gas-phase dissociative electron attachment e⁻ + SnH3Et → SnH2Et + H⁻ by r²SCAN-D4//ωB97X-D3(BJ) (remark: not checked against measurements) -> thermochemical threshold energy at 0 K 2.42 eV
gas-phase ion-pair formation e⁻ + iPrOH → (CH3)2COH⁺ + H⁻ + e⁻, parent molecule: isopropanol by B2GP-PLYP-D3(BJ)//ωB97X-D3(BJ) (remark: not checked against measurements) -> thermochemical threshold energy at 0 K 9.48 eV
gas-phase dissociative electron attachment e⁻ + Mo(O)EtCl → MoEtCl + O⁻ by r²SCAN-D4//ωB97X-D3(BJ) (remark: not checked against measurements; a ground state's spin is unsure) -> thermochemical threshold energy at 0 K 4.83 eV
BF(OH2) + F⁻ channel of DEA to gaseous BF2(OH2) by PBE0-D3(BJ)//ωB97X-D3(BJ) (remark: not checked against measurements; a ligand is only loosely held, with no true bond) -> thermochemical threshold energy at 0 K 2.02 eV
PtBr⁻ + Br dissociation channel of electron attachment to an isolated PtBr2 molecule by CCSD(T)//ωB97X-D3(BJ) (remark: not checked against measurements) -> thermochemical threshold energy at 0 K 0.67 eV
PBr⁻ + F dissociation channel of electron attachment to an isolated PFBr molecule by CCSD(T)//ωB97X-D3(BJ) (remark: not checked against measurements) -> thermochemical threshold energy at 0 K 3.45 eV
the gas-phase ion-pair formation e⁻ + Hf(OH)2 → Hf(OH)⁺ + OH⁻ + e⁻ by PBE0-D3(BJ)//ωB97X-D3(BJ) (remark: not checked against measurements) -> thermochemical threshold energy at 0 K 10.31 eV
formation of the Mg(CF3)⁺/CF3⁻ ion pair in electron collisions with free Mg(CF3)2 molecules by r²SCAN-D4//ωB97X-D3(BJ) (remark: not checked against measurements) -> thermochemical threshold energy at 0 K 8.50 eV
the gas-phase ion-pair formation e⁻ + TaHF4 → TaHF3⁺ + F⁻ + e⁻ by PBE0-D3(BJ)//ωB97X-D3(BJ) (remark: not checked against measurements) -> thermochemical threshold energy at 0 K 10.37 eV
gas-phase ion-pair formation e⁻ + ZnMe(NCO) → Zn(NCO)⁻ + CH3⁺ + e⁻ by r²SCAN-D4//ωB97X-D3(BJ) (remark: not checked against measurements) -> thermochemical threshold energy at 0 K 11.13 eV
appearance of F⁺ from gaseous HfF4 under electron impact (co-products: HfF3 + 2 e⁻) by B2GP-PLYP-D3(BJ)//ωB97X-D3(BJ) (remark: not checked against measurements) -> thermochemical threshold energy at 0 K 24.29 eV
the gas-phase ion-pair formation e⁻ + Ru(CO)(PF3) → Ru(CO)⁺ + PF3⁻ + e⁻ by CCSD(T)//ωB97X-D3(BJ) (remark: not checked against measurements; some of this molecule's thresholds have a large triples correction; a ground state's spin is unsure) -> thermochemical threshold energy at 0 K 9.87 eV
gas-phase dissociative electron attachment e⁻ + Mo(NtBu)2(NH2) → Mo(NtBu)(NH2) + NtBu⁻ by r²SCAN-D4//ωB97X-D3(BJ) (remark: not checked against measurements) -> thermochemical threshold energy at 0 K 4.42 eV
the gas-phase dissociative ionization e⁻ + BCl3(NCMe) → BCl2(NCMe) + Cl⁺ + 2 e⁻, NCMe: acetonitrile by r²SCAN-D4//ωB97X-D3(BJ) (remark: not checked against measurements) -> thermochemical threshold energy at 0 K 16.45 eV
the gas-phase dissociative ionization e⁻ + Ir(MeCp)(C4H6) → Ir(C4H6) + MeCp⁺ + 2 e⁻, ligand: butadiene by ωB97M-V//ωB97X-D3(BJ) (remark: not checked against measurements; a ground state's spin is unsure) -> thermochemical threshold energy at 0 K 13.54 eV
the gas-phase dissociative ionization e⁻ + ZrHCl3 → ZrHCl2 + Cl⁺ + 2 e⁻ by B2GP-PLYP-D3(BJ)//ωB97X-D3(BJ) (remark: not checked against measurements) -> thermochemical threshold energy at 0 K 18.01 eV